Computed values

Within r2SCAN on HSE06 geometries, the vacancy-vacancy pair (VO–VZn) in GaInO₄Zn [#10] (Ga and Zn ordered in rows, charge +1, spin 1/2, on the O site with 2 Ga and 2 Zn at a mean 1.99 Å, about C1 symmetry, nucleus: In with 6 O at 2.13 to 2.23 Å, 2.22 Å from the atom with the most spin) is found to have a CQ(¹¹⁵In) of 184 MHz and a Voronoi spin population of the atom of -0.006 electrons.